First-principles data

Co2Fe2Ni (I4mm)
functional: vdW-DF-cx
net magnetization: 1.71 μB/atom

FePd8CuNi (Cm)
functional: HSE06
net magnetization: 0.64 μB/atom